Computed values

## TaPt9Cu2 (P4/mmm), molybdenum replacing tantalum (MoTa), substitution level 1/4
PET-OMAD-S (machine-learned potential) results
substitution energy: 2.03 eV

## Ga6As5Sb (Pm), neutral arsenic vacancy (VAs) (site 2 of 5), 48-atom cell, μ_i = μ_i(pure element)
r²SCAN+D3(BJ)-ATM results
E_form: 3.62 eV

## PtCu2Al (I-4m2), (100) surface plane, thickness t = 3.7 Å
HISS results
work function φ: 4.60 eV

## Y3Cu8Ga (Cm), palladium replacing copper (PdCu) (site 2 of 4), substitution level 1/24
PBEsol results
mean density of states in a window of roughly ±0.4 eV centred on E_F: 0.542 states/eV per atom